First-principles data

formula; symmetry; theory; remark; calculated band gap [eV]
monoclinic FeRbS₂; C2/c, no. 15; HSE; -; 2.49
monoclinic HoTb₂Rb₃Te₆; C2/m, no. 12; HSE; 4f levels left out; 1.94
Pr2NiCoO6; R-3; HSE; 4f levels left out; 1.33
tetragonal AuAg₂Ca₅; I4/mcm, no. 140; r²SCAN; -; 0.00
triclinic Sn₂MnCsCl₈; P1̄, no. 2; r2SCAN+U+rVV10; -; 0.95
monoclinic TaTl₂LiS₄; C2, no. 5; r2SCAN+rVV10; -; 2.11
ICl3; P-1; HSE; -; 2.58
monoclinic EuBrCl₂; Pm, no. 6; r2SCAN+rVV10; -; 0.00
orthorhombic AlAuYb; Pnma, no. 62; r²SCAN; -; 0.00
hexagonal ZrScN; P6̄m2, no. 187; HSE; -; 0.00
orthorhombic Ni₃Ge; Pmmn, no. 59; r²SCAN; -; 0.00
NbMoBr6Cl4; P1; HSE; -; 1.30
triclinic MnH₂I₄; P1̄, no. 2; HSE; -; 3.47
Pb2SiSe4; P21/c; r2SCAN+rVV10; -; 1.87
trigonal ZnRaO₂; P3₁21, no. 152; HSE; -; 3.39
orthorhombic FeCeRbS₃; Cmcm, no. 63; HSE; -; 1.17
trigonal SiPF; P3m1, no. 156; HSE; -; 3.36
rhombohedral PbLi₂TeO₆; R3, no. 146; HSE; -; 2.48
orthorhombic ordered Ni₂Sb₀.₅As₀.₅; Imma, no. 74; HSE; -; 0.00
triclinic Ni₃Mn₂CrP₆O₂₄; P1, no. 1; HSE; -; 0.42
LiInPu2Cl8; P2/m; HSE; -; 2.49
triclinic Ti₂VO₇P; P1, no. 1; HSE; -; 2.06
orthorhombic C₄H₄CuN₄O₆; Pmna, no. 53; HSE; -; 3.79
monoclinic PaCo₂Rb₂O₆; Cm, no. 8; HSE; -; 2.25